DFT results

Task: estimate the TM result for Sr4CrFeO6 [C2/m] (remark: not the ground state; doubtful: the run may have ended in a false, metastable or unconverged electronic or spin state).
Answer: net magnetic moment 0.50 μB per atom

Task: estimate the HSE06 hybrid DFT result for rhombohedral NaDySe2 [No. 166].
Answer: net magnetic moment 1.25 μB per atom

Q: What does r2SCAN meta-GGA give for Ir3Fe4 [I4/mmm]?
A: The net magnetic moment is 1.95 μB per atom.

Q: What does GGA-PBEsol give for the (100) surface of Fe2Ni5 [C2/m] (5.0 Å film)?
A: The net magnetic moment is 1.28 μB per atom.